Computed values

1. cubic BaZrO3 in Pm-3m, cubic: MACE-MPA-0 (machine-learned potential) bulk modulus 150 GPa